Simulation summary

PBEsol run on Al1 C5 Ta3 Zr1 (space group R3m, no. 160) finished: theoretical bandgap energy = 0.00 eV